Computed values

formula  symmetry  case  theory  remark  result
4H-SiC  P6_3mc, hexagonal  Ga-on-Si substitution adjacent to a S-on-C substitution, 4H polytype, charge 0, spin 1/2, on the hexagonal site of C and the hexagonal site of Si, about C1 symmetry, nucleus: C with 4 Si at 1.84 to 1.89 Å, 1.84 Å from the atom with the most spin  r2SCAN on HSE06 geometries  may not be the lowest state of this charge; the cell is far too small for this state; sensitive to the k-mesh; rough, as it's sensitive to the k-mesh; in a test radical the isotropic part was over 25% off the all-electron value  ¹³C isotropic hyperfine parameter a_iso 42.5 MHz; b(¹³C) (where A∥ = a + 2b) -0.70 MHz
C  Fd-3m  Si on C's site next to interstitial C, charge +1, spin 1/2, about Cs symmetry, nucleus: C with 4 C at 1.36 to 1.54 Å, 2.31 Å from the atom with the most spin  DD-PBE0 on HSE06 geometries  -  ¹³C isotropic hyperfine parameter a_iso 34.6 MHz; b(¹³C) (where A∥ = a + 2b) 3.28 MHz; integrated spin magnetization in the atom's Voronoi volume 0.021 electrons